- Al3In3Ga2P2As6 (Pm, #6): GGA-PBE hole mass (harmonic mean over directions) 0.127 m_e, energy of mixing from In3GaPAs3 and Al3GaPAs3 in the Pm structure 9.544 meV/atom
- ZrSnSe4 (P2/m, #10), two-dimensional structure, 2 layers: DFT-LDA density of states within about 0.2 eV of the Fermi level 0.241 states/eV per atom
- (001) B20 cobalt monogermanide surface, 4.6 Å film: r²SCAN mean distance to the nearest neighbour 2.323 Å, distance between the film's outermost nuclei 2.999 Å, shortest distance between two atoms 2.294 Å
- NbW3S8 (Pm, #6): r²SCAN+D3(BJ) volume 18.5 Å³ per atom